In2ZnSe2S2 (space group C2, monoclinic) | r2SCAN and r2SCAN+rVV10 | largest linear electro-optic coefficient: 4.30 pm/V | max. electro-optic FOM (n³r): 69.0 pm/V | largest electro-optic n³r normalised to the permittivity along the field: 7.11 pm/V
KGeON (space group Pca21, orthorhombic) | r2SCAN meta-GGA | largest linear electro-optic coefficient: 0.78 pm/V | max. electro-optic FOM (n³r): 5.25 pm/V | largest electro-optic n³r normalised to the permittivity along the field: 0.72 pm/V
InSe3 (space group P1, triclinic) | r2SCAN and r2SCAN+rVV10 | largest linear electro-optic coefficient: 14.3 pm/V | max. electro-optic FOM (n³r): 342 pm/V | largest electro-optic n³r normalised to the permittivity along the field: 25.8 pm/V
HfSeS (space group P3m1, trigonal) | r2SCAN and r2SCAN+rVV10 | largest linear electro-optic coefficient: 5.53 pm/V | max. electro-optic FOM (n³r): 141 pm/V | largest electro-optic n³r normalised to the permittivity along the field: 5.44 pm/V
silver copper sulfide (AgCuS) (space group Pnma, orthorhombic) | r2SCAN meta-GGA | largest linear electro-optic coefficient: 0.00 pm/V | max. electro-optic FOM (n³r): 0.00 pm/V | largest electro-optic n³r normalised to the permittivity along the field: 0.00 pm/V
SrNaP (space group P-62m, hexagonal) | r2SCAN and r2SCAN+rVV10 | largest linear electro-optic coefficient: 2.80 pm/V | max. electro-optic FOM (n³r): 48.8 pm/V | largest electro-optic n³r normalised to the permittivity along the field: 3.22 pm/V
GaSeS (space group P1, triclinic) | r2SCAN and r2SCAN+rVV10 | largest linear electro-optic coefficient: 11.0 pm/V | max. electro-optic FOM (n³r): 277 pm/V | largest electro-optic n³r normalised to the permittivity along the field: 23.2 pm/V
orthorhombic magnesium tin nitride | r2SCAN meta-GGA | largest linear electro-optic coefficient: 2.06 pm/V | max. electro-optic FOM (n³r): 27.7 pm/V | largest electro-optic n³r normalised to the permittivity along the field: 2.66 pm/V